Computed values

compound & symmetry & system & functional & remark & average volume per atom [Å³ per atom] \\
\hline
KAg$_{3}$HfTe$_{4}$ & P-43m, No. 215 & - & LDA & - & 32.8 \\
Mg$_{2}$ZrGeO$_{6}$ & R3, No. 146 & - & MACE-MPA-0 (machine-learned potential) & - & 11.0 \\
V$_{3}$Al & Cmcm, No. 63 & - & SOGGA & - & 13.4 \\
Pb$_{2}$HgTe$_{2}$Cl$_{2}$ & C2/m, No. 12 & - & r2SCAN & - & 32.9 \\
Cr$_{2}$Ir & Cmcm, No. 63 & ε$_{biax}$ = -1.5% in the (001) plane & PBEsol & - & 12.2 \\
Nb$_{2}$MoWS$_{6}$Se$_{2}$ & P1, No. 1 & ε$_{biax}$ = -3% in the (001) plane & GFN1-xTB (tight binding) & - & 16.0 \\
NiTa2Cl12 & P-1 & - & r2SCAN+rVV10 & - & 23.4 \\
Ta$_{2}$Mn$_{4}$GeSi & P4/mmm, No. 123 & - & r2SCAN & doubtful: it relaxed to a cell whose proportions differ from the given one's by over 8% & 14.1 \\
LuCl3 & P63/m & - & SevenNet-0+D3(BJ) (machine-learned potential) & - & 25.3 \\
ZrSn$_{2}$Se$_{3}$S$_{3}$ & R3, No. 146 & - & r2SCAN+D3(BJ) & - & 24.9 \\
InAlTe$_{2}$ & I4/mcm, No. 140 & initial space group C2/c & PET-MAD-S 1.6 (machine-learned potential) & - & 31.4 \\
Hf$_{5}$Si & Cmmm, No. 65 & pressure: 5 GPa & MACE-MPA-0 (machine-learned potential) & - & 19.4 \\
CsAgZnSe$_{2}$ & Cmme, No. 67 & - & PBEsol & - & 28.1 \\
PbHgSSe & P2/m, No. 10 & - & PBEsol & - & 24.3 \\
NiAg$_{3}$ & P6$_{3}$/mmc, No. 194 & - & r2SCAN & - & 15.6 \\
TiZr$_{6}$Bi & P-3, No. 147 & - & MACE-MPA-0 (machine-learned potential) & - & 22.7 \\